First-principles data

formula  space group  system  functional  result  experimental value
WCo3  P-6m2, #187  -  LDA  mean density of states in a window of roughly ±0.2 eV centred on EF 1.247 states/eV per atom; Fermi velocity averaged over the Fermi surface 2.679 10⁵ m/s; near-EF spin polarization -11.81 %; largest atomic spin magnetic moment 1.508 Bohr magnetons  -
PtCo2GeSi2  Amm2  -  r2SCAN  volume 13.8 Å³/atom  -
TiTaIrRu5  Pmm2, #25  on the lattice of TiTaIrCo5  LDA  mean density of states in a window of roughly ±0.2 eV centred on EF 0.915 states/eV per atom  -
PtSiGe  Imma  -  PBEsol  volume 17.0 Å³/atom  -
Cs2TlBr3  Immm, #71  -  PET-OMat-S (machine-learned potential)  formation energy from the elements -1.60 eV atom⁻¹  -
SrAg2GeO4  I222, #23  -  SevenNet-0 (machine-learned potential)  frequency of the lowest Γ-point optical mode (negative values denote imaginary frequencies) 51.87 cm^-1  -
Sc3InN4  C2/c  -1.5% biaxial strain in the (001) plane  PBEsol  volume 11.3 Å³/atom  -
Ba2RuHgN  P4/mmm  -  r2SCAN+SOC  volume 25.8 Å³/atom  -
cubic BaTiO3  Pm-3m  -  rigid-ion Morse (force field)  total energy with respect to the Amm2 structure 0.00 meV per atom  -
Hf3Rh2PdAl3  P-62m, #189  -1% biaxial strain in the (0001) plane  r2SCAN  mean density of states in a window of roughly ±0.2 eV centred on EF 0.414 states/eV per atom; half-trace of the in-plane stress tensor (compression negative) -1.368 GPa  -
ScPd6Bi  P4/mmm, #123  -  SevenNet-l3i5 (machine-learned potential)  elastic constant C44 54.90 GPa; νH 0.363; longitudinal wave velocity of the polycrystalline aggregate 4.301 km s⁻¹; S-wave velocity of the polycrystalline material 1.996 km s⁻¹; elastic Debye temperature θD 260.3 K  -
C10H8As3O6Nb  C2, #5  -  HSE06+D3  calculated lowest direct band-gap energy E_dir 2.829 eV  -
Ta5Al6  Cmmm  -  BLYP  mean density of states in a window of roughly ±0.4 eV centred on EF 0.510 states/eV per atom  -
baddeleyite-type TiO2  P21/c  +2% uniaxial strain along [010]  PBEsol  conduction-band effective mass 1.51 m₀  unstrained TiO2 (anatase, I41/amd): electron mass = 1 m_e (approximate)
ZrGa  Cmcm  -  r2SCAN  calculated bandgap 0.00 eV  -
D019 Ni3In  -  -1.6% uniaxial strain along [0001]  r2SCAN  unit cell dimension a 5.314 Å; lattice parameter c 4.118 Å; theoretical density 9.593 g/cm3; mean distance to the closest neighbouring atom 2.516 Å; distance from nickel to the closest atom in its first coordination shell 2.478 Å; longest Ni–neighbour distance in the first coordination sphere 2.836 Å  unstrained Ni3In (Ni3Sn type, P63/mmc): a = 5.32, c = 4.24 Å